| Compound | Space group | Case | Theory | Remark | ΔE_sub [eV] |
|---|---|---|---|---|---|
| Sc4Cu2GaAl | R-3m | Si substituting for Al, 1 in 4 | r2SCAN+SOC | doubtful: it includes the strain energy of another functional's geometry | -0.66 |
| Na2ThF6 | P321 | S substituting for F (3-fold site), 1 in 18 | r2SCAN+D3(BJ)-ATM | - | 5.59 |